* OZn, N at an interstitial site (N_i), charge 0, spin 1/2, about Cs symmetry, nucleus: Zn with 1 N at 1.93 Å and 3 O at 1.96 to 1.97 Å, 1.93 Å from the atom with the most spin: HSE (remark: the isotropic part lacks core polarization) isotropic ⁶⁷Zn hyperfine coupling a -26.1 MHz, axial ⁶⁷Zn hyperfine coupling b (A∥ = a + 2b) -1.16 MHz
* α-Al2O3, C–Zn complex (CAl–ZnAl), charge -1, spin 1/2, about C1 symmetry, nucleus: Zn with 6 O at 1.92 to 2.20 Å, part of the defect, 2.84 Å from the atom with the most spin: PBEsol on HSE06 geometries (remark: the isotropic part lacks core polarization) isotropic ⁶⁷Zn hyperfine coupling a 2.07 MHz, axial ⁶⁷Zn hyperfine coupling b (A∥ = a + 2b) 0.35 MHz